Relaxed structures from a DFT study of Sc(N(CH3)2)2 adsorbed on Sc/Si-terminated ScSi(010) (axes c < a < b)

They can include metastable forms and reference structures, such as a clean host or a free molecule. Learned potentials proposed many of the starting structures, and made any amorphous part.

A slab (C4H12N2Sc33Si32, net moment 0.7 μB), relaxed in rev-vdW-DF2 with the first 32 atoms held:
83
Lattice="10.8048 0 0 -0.896 10.7675 0 0 0 25" pbc="T T F"
Sc 0.619 0.673 6
Sc 6.022 0.673 6
Sc 3.096 3.365 6
Sc 8.499 3.365 6
Sc 0.171 6.057 6
Sc 5.574 6.057 6
Sc 2.648 8.749 6
Sc 8.051 8.749 6
Si 3.321 0.673 6.562
Si 8.723 0.673 6.562
Si 0.395 3.365 6.562
Si 5.798 3.365 6.562
Si 2.873 6.057 6.562
Si 8.275 6.057 6.562
Si -0.053 8.749 6.562
Si 5.35 8.749 6.562
Si 4.559 2.019 8.182
Si 9.961 2.019 8.182
Si 1.634 4.711 8.182
Si 7.036 4.711 8.182
Si 4.111 7.403 8.182
Si 9.514 7.403 8.182
Si 1.186 10.095 8.182
Si 6.588 10.095 8.182
Sc 1.858 2.019 8.744
Sc 7.26 2.019 8.744
Sc 4.335 4.711 8.744
Sc 9.738 4.711 8.744
Sc 1.41 7.403 8.744
Sc 6.812 7.403 8.744
Sc 3.887 10.095 8.744
Sc 9.289 10.095 8.744
Sc 4.555 2.023 10.932
Sc 9.956 2.013 10.941
Sc 1.623 4.72 10.932
Sc 7.021 4.699 10.934
Sc 4.117 7.408 10.941
Sc 9.517 7.399 10.94
Sc 1.197 10.11 10.934
Sc 6.597 10.086 10.947
Si 1.849 2.024 11.489
Si 7.259 2.015 11.498
Si 4.328 4.718 11.489
Si 9.727 4.71 11.508
Si 1.41 7.413 11.508
Si 6.819 7.387 11.491
Si 3.891 10.096 11.498
Si 9.306 10.089 11.491
Si 0.614 0.693 13.144
Si 6.01 0.684 13.14
Si 0.163 6.064 13.14
Si 5.553 6.06 13.144
Si 8.066 8.735 13.107
Si 3.087 3.373 13.153
Si 8.492 3.352 13.154
Si 2.66 8.756 13.154
Sc 8.695 0.631 13.619
Sc 3.317 0.689 13.569
Sc 0.397 3.366 13.57
Sc 5.781 3.366 13.568
Sc 2.871 6.055 13.57
Sc 5.389 8.779 13.619
Sc 8.239 6.046 13.712
Sc -0.045 8.784 13.712
Sc 8.296 8.523 15.687
N 8.115 6.4 15.939
N -0.405 8.871 15.938
H 9.956 5.389 16.14
H 0.744 7.113 16.133
H 6.323 7.513 16.314
H 9.153 10.572 16.315
H 0.952 0.156 16.433
H 6.101 5.783 16.421
C 6.848 6.569 16.644
C -0.673 10.118 16.648
C 8.998 5.491 16.675
C 0.566 8.057 16.673
H 8.557 4.48 16.771
H 1.539 8.575 16.776
H 9.216 5.858 17.7
H 6.982 6.623 17.745
H 0.213 7.806 17.696
H -0.722 9.975 17.748

A slab (C4H12N2Sc33Si32, net moment 0.8 μB), relaxed in rev-vdW-DF2 with the first 32 atoms held:
83
Lattice="10.8048 0 0 -0.896 10.7675 0 0 0 25" pbc="T T F"
Sc 0.619 0.673 6
Sc 6.022 0.673 6
Sc 3.096 3.365 6
Sc 8.499 3.365 6
Sc 0.171 6.057 6
Sc 5.574 6.057 6
Sc 2.648 8.749 6
Sc 8.051 8.749 6
Si 3.321 0.673 6.562
Si 8.723 0.673 6.562
Si 0.395 3.365 6.562
Si 5.798 3.365 6.562
Si 2.873 6.057 6.562
Si 8.275 6.057 6.562
Si -0.053 8.749 6.562
Si 5.35 8.749 6.562
Si 4.559 2.019 8.182
Si 9.961 2.019 8.182
Si 1.634 4.711 8.182
Si 7.036 4.711 8.182
Si 4.111 7.403 8.182
Si 9.514 7.403 8.182
Si 1.186 10.095 8.182
Si 6.588 10.095 8.182
Sc 1.858 2.019 8.744
Sc 7.26 2.019 8.744
Sc 4.335 4.711 8.744
Sc 9.738 4.711 8.744
Sc 1.41 7.403 8.744
Sc 6.812 7.403 8.744
Sc 3.887 10.095 8.744
Sc 9.289 10.095 8.744
Sc 4.563 2.017 10.941
Sc 9.973 2.03 10.931
Sc 1.641 4.706 10.935
Sc 7.046 4.724 10.931
Sc 4.104 7.398 10.94
Sc 9.508 7.409 10.935
Sc 1.183 10.087 10.94
Sc 6.586 10.099 10.941
Si 1.864 2.016 11.512
Si 7.268 2.027 11.499
Si 4.347 4.707 11.497
Si 9.743 4.717 11.479
Si 1.411 7.404 11.487
Si 6.809 7.409 11.511
Si 3.882 10.089 11.489
Si 9.285 10.106 11.498
Si 6.007 0.656 13.118
Si 8.519 3.387 13.135
Si 2.642 8.741 13.141
Si 0.606 0.681 13.157
Si 3.108 3.37 13.15
Si 5.583 6.044 13.156
Si 0.174 6.06 13.152
Si 8.055 8.761 13.15
Sc 8.701 0.709 13.612
Sc 5.836 3.346 13.61
Sc 0.394 3.38 13.575
Sc 2.87 6.052 13.563
Sc 8.29 6.057 13.575
Sc -0.057 8.746 13.563
Sc 3.315 0.671 13.7
Sc 5.348 8.742 13.699
Sc 5.748 0.369 15.692
N 3.669 0.709 15.959
N 5.359 9.091 15.959
H 3.598 7.936 16.079
H 1.772 9.624 16.08
H 4.759 2.489 16.406
H 7.405 8.606 16.448
H 7.041 10.327 16.408
H 3.014 2.707 16.45
H 1.687 0.249 16.631
H 5.07 7.078 16.631
C 4.554 8.059 16.617
C 1.812 10.588 16.617
C 3.803 1.969 16.689
C 6.604 9.33 16.689
H 4.317 8.325 17.669
H 2.098 10.375 17.669
H 3.821 1.816 17.788
H 6.45 9.332 17.789

A slab (C4H12N2Sc33Si32, net moment 0.8 μB), relaxed in rev-vdW-DF2 with the first 32 atoms held:
83
Lattice="10.8048 0 0 -0.896 10.7675 0 0 0 25" pbc="T T F"
Sc 0.619 0.673 6
Sc 6.022 0.673 6
Sc 3.096 3.365 6
Sc 8.499 3.365 6
Sc 0.171 6.057 6
Sc 5.574 6.057 6
Sc 2.648 8.749 6
Sc 8.051 8.749 6
Si 3.321 0.673 6.562
Si 8.723 0.673 6.562
Si 0.395 3.365 6.562
Si 5.798 3.365 6.562
Si 2.873 6.057 6.562
Si 8.275 6.057 6.562
Si -0.053 8.749 6.562
Si 5.35 8.749 6.562
Si 4.559 2.019 8.182
Si 9.961 2.019 8.182
Si 1.634 4.711 8.182
Si 7.036 4.711 8.182
Si 4.111 7.403 8.182
Si 9.514 7.403 8.182
Si 1.186 10.095 8.182
Si 6.588 10.095 8.182
Sc 1.858 2.019 8.744
Sc 7.26 2.019 8.744
Sc 4.335 4.711 8.744
Sc 9.738 4.711 8.744
Sc 1.41 7.403 8.744
Sc 6.812 7.403 8.744
Sc 3.887 10.095 8.744
Sc 9.289 10.095 8.744
Sc 4.549 2.006 10.931
Sc 9.955 2.023 10.935
Sc 1.622 4.7 10.931
Sc 7.032 4.713 10.941
Sc 4.113 7.399 10.941
Sc 9.517 7.41 10.94
Sc 1.191 10.088 10.935
Sc 6.595 10.099 10.94
Si 1.852 2.013 11.479
Si 7.249 2.022 11.498
Si 4.327 4.702 11.499
Si 9.731 4.714 11.511
Si 1.414 7.391 11.497
Si 6.817 7.408 11.489
Si 3.891 10.088 11.511
Si 9.288 10.093 11.487
Si 3.076 3.342 13.136
Si 5.589 6.073 13.117
Si 8.058 8.756 13.141
Si 0.616 0.67 13.152
Si 6.012 0.685 13.156
Si 8.487 3.359 13.15
Si 0.185 6.049 13.156
Si 2.644 8.736 13.15
Sc 3.304 0.672 13.575
Sc 8.725 0.677 13.563
Sc 0.396 3.35 13.575
Sc 5.759 3.383 13.611
Sc 2.894 6.021 13.611
Sc -0.049 8.752 13.563
Sc 8.281 6.058 13.699
Sc 5.351 8.755 13.699
Sc 5.853 6.357 15.692
N 7.931 6.014 15.96
N 5.343 8.403 15.958
H 8.933 7.866 16.083
H 7.109 9.551 16.078
H 8.592 4.015 16.44
H 6.846 4.231 16.404
H 3.654 7.178 16.405
H 3.301 8.902 16.45
H 9.917 6.471 16.621
C 8.896 6.9 16.616
C 6.152 9.433 16.615
H 5.641 10.416 16.63
C 7.801 4.75 16.686
C 4.097 8.171 16.688
H 8.617 7.108 17.671
H 6.388 9.167 17.668
H 7.787 4.898 17.786
H 4.251 8.164 17.788
